Computed values

Crystal & Space group & Functional & Remark & Energy of formation [eV per atom] \\
\hline
TaNbRu4Pt2 & I4/mmm & hybrid DFT (HSE06) & - & -0.57 \\
monoclinic Sr$_{4}$SeS$_{5}$ & Cm & r²SCAN+D3(BJ)-ATM & - & -1.91 \\
rhombohedral LaNiAl$_{4}$Ge$_{2}$ & R-3m & AM05 & doubtful: it includes the strain energy of another functional's geometry & -0.48 \\
Ga4Cd & C2/m & DFT-PBEsol & - & 0.06 \\